r²SCAN gives an O atom (bonded to 1 In and 2 Ga at 1.85 to 2.10 Å) in amorphous InGaZnO_x (In/Ga/Zn molar ratio 2/2/1) (defect-free, quenched sample 3) (remark: such values missed their lab check; a learned potential made the glass) a ¹⁷O quadrupolar coupling constant C_Q of 5.40 MHz and an asymmetry η_Q of the quadrupole coupling tensor of 0.55.
LAK on r2SCAN geometries predicts that an O atom (bonded to 1 In, 1 Ga and 1 Zn; 3.26 Å from the defect) at an O vacancy (charge 0; the missing O was bonded to 2 In and 1 Zn; nearest metals Zn at 1.7 Å, In at 1.9 Å, In at 2.4 Å, Zn at 2.9 Å and Zn at 3.1 Å) in amorphous phase of InGaZnO4 (270 K/ps quench) (remark: such values missed their lab check; a learned potential made the glass) has a ¹⁷O quadrupolar coupling constant C_Q of 5.50 MHz.
r2SCAN with semicore states gives an O atom (bonded to 2 In and 2 Ga at 1.91 to 2.40 Å) in amorphous InGaZnO_x (In/Ga/Zn molar ratio 2/1/1) (defect-free, quenched sample 4) (remark: such values missed their lab check; a learned potential made the glass) a ¹⁷O quadrupolar coupling constant C_Q of 1.18 MHz.
r²SCAN gives an O atom (bonded to 3 In and 1 Zn at 1.96 to 2.32 Å) in amorphous In-Zn-O with In:Zn = 1:1 (defect-free, quenched sample 3) (remark: such values missed their lab check; a learned potential made the glass) a ¹⁷O quadrupolar coupling constant C_Q of 3.06 MHz and an asymmetry η_Q of the quadrupole coupling tensor of 0.35.
HSE06 on r2SCAN geometries gives an O atom (bonded to 1 In and 3 Ga; 2.61 Å from the defect) at an O vacancy holding one H (charge -1; as H on metal; the missing O was bonded to 1 In and 2 Ga; nearest metals Ga at 1.8 Å, Ga at 1.8 Å, In at 2.1 Å, Ga at 3.6 Å and Ga at 3.6 Å) in amorphous InGaZnO_x (In/Ga/Zn molar ratio 2/3/1) (remark: such values missed their lab check; a learned potential made the glass; it may ionize in a larger cell; metals trap two of the electrons, and in HSE06 such forms are almost never as stable as charge +1) a ¹⁷O quadrupolar coupling constant C_Q of 1.79 MHz.
LAK on r2SCAN geometries gives an O atom (bonded to 1 In and 4 Zn; 3.04 Å from the defect) at an O vacancy (charge +2; the missing O was bonded to 1 In and 3 Zn; nearest metals Zn at 2.0 Å, Zn at 2.3 Å, In at 2.6 Å, Zn at 2.7 Å and Zn at 3.3 Å) in amorphous In-Zn-O with In:Zn = 1:3 (remark: such values missed their lab check; a learned potential made the glass) a ¹⁷O quadrupolar coupling constant C_Q of 1.07 MHz.
r²SCAN predicts that an O atom (bonded to 3 In and 1 Zn; 2.82 Å from the defect) at an O vacancy holding one H (charge -1; as H on metal; the missing O was bonded to 3 In and 1 Ga; nearest metals In at 2.2 Å, In at 2.2 Å, Ga at 2.6 Å, In at 2.9 Å and In at 3.0 Å) in amorphous InGaZnO_x (In/Ga/Zn molar ratio 4/1/1) (remark: such values missed their lab check; a learned potential made the glass; metals trap two of the electrons, and in HSE06 such forms are almost never as stable as charge +1; includes a lasting rearrangement of the glass) has a ¹⁷O quadrupolar coupling constant C_Q of -2.58 MHz and an asymmetry η_Q of the quadrupole coupling tensor of 0.82.
HSE06 on r2SCAN geometries predicts that an O atom (neighbours Zn at 1.90 Å (which has 3 O), Zn at 1.96 Å (4 O), Zn at 1.97 Å (4 O), Zn at 2.00 Å (4 O); 2.68 Å from the defect) at an O vacancy (charge +2; the missing O was bonded to 1 In and 2 Zn; nearest metals In at 2.1 Å, Zn at 2.3 Å, Zn at 3.0 Å, Ga at 3.3 Å and Zn at 3.4 Å) in amorphous InGaZnO_x (In/Ga/Zn molar ratio 1/3/6) (remark: such values missed their lab check; a learned potential made the glass; the sign means little, as η is near 1) has a ¹⁷O quadrupolar coupling constant C_Q of 2.06 MHz and an asymmetry η_Q of the quadrupole coupling tensor of 0.99.
HSE06 on r2SCAN geometries predicts that an O atom (bonded to 3 Ga; 2.71 Å from the defect) at interstitial H (charge -1; as a hydroxyl; nearest metals Ga at 2.3 Å, Ga at 2.5 Å, Ga at 2.6 Å, Ga at 2.9 Å and Ga at 3.2 Å) in amorphous Ga2O3 (remark: such values missed their lab check; a learned potential made the glass; metals trap two of the electrons, and in HSE06 such forms are almost never as stable as charge +1; includes a lasting rearrangement of the glass) has a ¹⁷O quadrupolar coupling constant C_Q of 5.94 MHz.
r2SCAN with semicore states predicts that an O atom (bonded to 3 In at 2.04 to 2.14 Å) in amorphous In-Ga-Zn oxide (In:Ga:Zn = 5:1:3) (defect-free, quenched sample 4) (remark: such values missed their lab check; a learned potential made the glass; the sign means little, as η is near 1) has a ¹⁷O quadrupolar coupling constant C_Q of 4.23 MHz.
HSE06 on r2SCAN geometries gives an O atom (bonded to 2 In and 2 Zn at 1.95 to 2.18 Å) in amorphous InGaZnO_x (In/Ga/Zn molar ratio 4/2/3) (defect-free, quenched sample 3) (remark: such values missed their lab check; a learned potential made the glass; the sign means little, as η is near 1) a ¹⁷O quadrupolar coupling constant C_Q of -2.79 MHz.
LAK on r2SCAN geometries gives an O atom (bonded to 1 Ga and 3 Zn at 1.85 to 2.43 Å) in amorphous Ga-Zn oxide (Ga:Zn = 1:1) (defect-free, quenched sample 1) (remark: such values missed their lab check; a learned potential made the glass) a ¹⁷O quadrupolar coupling constant C_Q of 3.81 MHz.